r2SCAN predicts that Ba substituting for Rb in RbMg4Bi3 (space group P4/mmm) (1 in 4) has a computed largest energy gap near the Fermi level of 0.680 eV and a computed energy gap between occupied and unoccupied states of 0.000 eV.

r2SCAN-L predicts that HfTiZr6Pd4 (space group No. 107) has a mean atomic volume of 19.6 Å³/atom.

PBEsol gives a thin (10-10)-oriented layer of Cs2LaAgI6 (thickness ≈ 7 Å) a length of lattice vector a of 7.055 Å, a b-axis lattice constant of 8.362 Å, an avg. NN distance r_NN of 3.193 Å and a thickness d from the bottommost to the topmost atom of 4.866 Å.

PBEsol gives a thin (100)-oriented layer of CaPt2Ga2 (around 8 Å in thickness, indices relative to the ordered structure's axes, outermost Ca exchanged for Ba) a density of states N(E) averaged over approximately E_F ± 0.2 eV of 0.483 states/eV per atom.

r2SCAN gives In substituting for Zn in Rh4ZnGe2 (space group P4/mmm) (1 in 4) a density of states N(E) averaged over approximately E_F ± 0.4 eV of 0.317 states/eV per atom.

optPBE-vdW gives a Rh_Zr (q = 0) center in Zr2TaRh (space group No. 123) (32 atoms per supercell, pure elements as reference) (remark: doubtful: it includes the strain energy of another functional's geometry) an E_f of -0.08 eV.

PBEsol predicts that WRuNi2 (space group No. 119) (remark: without LO-TO splitting) has a highest Γ-point phonon frequency of 244 cm-1.

MACE-MPA-0 (machine-learned potential) predicts that Cu substituting for Pd (next to 2 Mo and 10 Pd) in MoPd7 (space group Fmmm) (1 in 28) has a substitutional energy of 0.15 eV.

mBEEF gives a (100)-oriented surface of TaIr2Cu (space group No. 139) (7.9 Å thick) (remark: doubtful: it includes the strain energy of another functional's geometry) a surface formation energy of 2.94 J/m2.

LDA gives Zr substituting for Hf in ScHf2B6 (space group P-31m) (1 in 12) a density of states N(E) averaged over approximately E_F ± 0.4 eV of 0.178 states/eV per atom.

r2SCAN gives ordered MgSe0.25Te0.75 (space group No. 38) a density ρ of 3.661 g/cm3, an avg. NN distance r_NN of 2.690 Å, a length of lattice vector a of 4.475 Å, a b-axis lattice constant of 8.959 Å, a unit-cell edge length c of 12.65 Å and an average distance between Mg and its 4 nearest neighbours of 2.743 Å.

MACE-MPA-0 (machine-learned potential) gives a V_Ag (q = 0) center in Ag3InTiSe4 (space group No. 215) (36 atoms per supercell, pure elements as reference) an E_f of 0.20 eV.

HSE06 predicts that AuAgSn2 (space group No. 11) has a density of states N(E) averaged over approximately E_F ± 0.2 eV of 0.355 states/eV per atom.

PBEsol predicts that a neutral O vacancy (site 2 of 4) in CaMnGe2O7 (space group C2) (33-atom cell, from the pure elements) has an E_f of 3.17 eV.

LDA gives the (0001) surface of hcp Co (space group P63/mmc) (17.9 Å film) a density of states N(E) averaged over approximately E_F ± 0.2 eV of 0.895 states/eV per atom, a spin polarization around the Fermi energy of -54.45 %, a largest on-site spin moment of 1.686 Bohr magnetons, an E_MCA (positive: easy axis, negative: easy plane) of 0.025 meV/atom, an E_MCA/A of the film (> 0 for easy axis) of 0.697 mJ/m² and a M_orb for the most magnetic atomic species of 0.066 Bohr magnetons.

r2SCAN gives the (10-10) surface of Y3AgAl3Ge2 (space group P-62m) (12.1 Å film) (remark: doubtful) a density of states N(E) averaged over approximately E_F ± 0.2 eV of 0.450 states/eV per atom.